Formula; Symmetry; Method; Remark; Formation energy referenced to the C222 phases of Ta3Ge2Si4 and Ti3Ge2Si4 [meV/atom]
orthorhombic Ta2TiGe2Si4; C222, No. 21; rSCAN; doubtful: it includes the strain energy of another functional's geometry; -26.37